DFT results

1. tetragonal Ba₂Ni₂OS₂F₂ (I4/mmm): PET-OMat-S (machine-learned potential) wavenumber of the lowest-lying optical phonon at the Brillouin zone centre (negative if imaginary) 78.98 cm⁻¹
2. trigonal GaAlBN₃ (P3m1), under an applied pressure of 7.5 GPa: DFT-PBEsol wavenumber of the lowest-lying optical phonon at the Brillouin zone centre (negative if imaginary) 134.9 cm⁻¹
3. tetragonal Pb₂ZnSSe₂ (I4̄m2), keeping the Cd₂ZnSSe₂ lattice: DFT-r2SCAN wavenumber of the lowest-lying optical phonon at the Brillouin zone centre (negative if imaginary) -100.2 cm⁻¹
4. trigonal Co₅Ag₆Al (P3m1): PET-OMat-S (machine-learned potential) wavenumber of the lowest-lying optical phonon at the Brillouin zone centre (negative if imaginary) 19.72 cm⁻¹
5. orthorhombic TaNbCN (Pmm2), (010) biaxial strain, ε = +1.2%: PET-OMat-S (machine-learned potential) wavenumber of the lowest-lying optical phonon at the Brillouin zone centre (negative if imaginary) 162.0 cm⁻¹
6. Cu2CN2 (I4/mmm): MACE-MPA-0 (machine-learned potential) wavenumber of the lowest-lying optical phonon at the Brillouin zone centre (negative if imaginary) -59.30 cm⁻¹
7. rutile-type SiO₂, ε = +3% along [100], all other strain components zero: DFT-PBEsol wavenumber of the lowest-lying optical phonon at the Brillouin zone centre (negative if imaginary) 228.2 cm⁻¹, ε∞ (isotropic average) 3.503; vs observed: unstrained SiO2 (phase not stated): electronic permittivity = 2.3 (square of refractive index)
8. tetragonal NaSbO₃ (P4/mbm): DFT-PBE (remark: doubtful) wavenumber of the lowest-lying optical phonon at the Brillouin zone centre (negative if imaginary) 133.8 cm⁻¹
9. TlSbO2 (P4mm): MACE-MPA-0+D3(BJ) (machine-learned potential) wavenumber of the lowest-lying optical phonon at the Brillouin zone centre (negative if imaginary) 76.79 cm⁻¹
10. rhombohedral MgSnN₂ (R3m): MACE-MPA-0 (machine-learned potential) wavenumber of the lowest-lying optical phonon at the Brillouin zone centre (negative if imaginary) 119.7 cm⁻¹
11. trigonal LaYO₃ (P3m1), -1.5% (101̄0) biaxial strain, out-of-plane dimension fixed: SevenNet-l3i5+D3(BJ) (machine-learned potential) wavenumber of the lowest-lying optical phonon at the Brillouin zone centre (negative if imaginary) 117.8 cm⁻¹
12. CsAgO (I4/mmm), -1% biaxial strain in the (001) plane: PET-MAD-S 1.6 (machine-learned potential) wavenumber of the lowest-lying optical phonon at the Brillouin zone centre (negative if imaginary) 31.57 cm⁻¹
13. tetragonal Ba₂ZrPbO₆ (P4/mmm), (001) biaxial strain, ε = +2.4%: DFT-PBEsol wavenumber of the lowest-lying optical phonon at the Brillouin zone centre (negative if imaginary) 16.08 cm⁻¹
14. orthorhombic ZrTiCu₂ (Pmma): EAM (force field) (remark: doubtful: it relaxed to a cell whose proportions differ from the given one's by over 8%) wavenumber of the lowest-lying optical phonon at the Brillouin zone centre (negative if imaginary) 20.76 cm⁻¹
15. CuBiSCl2 (Cmcm), -1% uniaxial strain along [010]: MACE-MPA-0 (machine-learned potential) wavenumber of the lowest-lying optical phonon at the Brillouin zone centre (negative if imaginary) -45.84 cm⁻¹
16. rhombohedral GeSb₂S₄ (R3m): r2SCAN+rVV10 wavenumber of the lowest-lying optical phonon at the Brillouin zone centre (negative if imaginary) 40.88 cm⁻¹